First-principles data

| Formula | Symmetry | System | Method | Remark | E_form [eV] |
|---|---|---|---|---|---|
| ZrTiZn4 | F-43m | neutral Zn vacancy, 24-atom cell, from the pure elements | r2SCAN+D3(BJ) | - | 1.97 |
| Ni2Pt2W | #12 | neutral point defect V_Ni, 30-atom cell, from the pure elements | PET-OMat-S (machine-learned potential) | - | 1.51 |
| Al3CuPt2 | #115 | neutral point defect V_Al (next to 5 Al, 1 Cu and 4 Pt), 24-atom cell, from the pure elements | HSE06 hybrid DFT | doubtful: it includes the strain energy of another functional's geometry | 2.65 |
| CaNbO7Si2 | #5 | neutral point defect O_i, 33-atom cell, from the pure elements | r2SCAN meta-GGA | - | -3.38 |
| Ga2HfN2V3 | #156 | neutral point defect v_Ga (next to 6 Ga, 3 Hf and 3 V), 32-atom cell, from the pure elements | HSE06 hybrid DFT | doubtful: it includes the strain energy of another functional's geometry | 2.71 |
| PtSe10Sn4 | #164 | neutral point defect Pt_Sn (site 1 of 2), 45-atom cell, from the pure elements | DFT-LDA | doubtful: it includes the strain energy of another functional's geometry | -0.20 |
| GePt2 | #139 | neutral point defect V_Pt, 24-atom cell, Ge-rich | MACE-MPA-0 (machine-learned potential) | - | 0.34 |
| Fr5PtPoO2 | P4/mmm | neutral O vacancy, 36-atom cell, from the pure elements | OFR2 | doubtful: it includes the strain energy of another functional's geometry | 3.45 |
| Pb6SeTe5 | #47 | neutral point defect V_Pb (site 2 of 4), 24-atom cell, from the pure elements | DFT (PBEsol) | - | 2.04 |
| AgSbSe3 | C2/m | neutral Se-on-Ag antisite, 30-atom cell, from the pure elements | r2SCAN+D3(BJ) | doubtful: it includes the strain energy of another functional's geometry | 0.74 |
| PtTe4Ti | #164 | neutral point defect V_Te (next to 3 Pt), 24-atom cell, from the pure elements | r2SCAN+SOC | doubtful: it includes the strain energy of another functional's geometry | 1.58 |
| KScSe2 | R-3m | neutral Se interstitial, 28-atom cell, from the pure elements | optB88-vdW | doubtful: it includes the strain energy of another functional's geometry | 1.95 |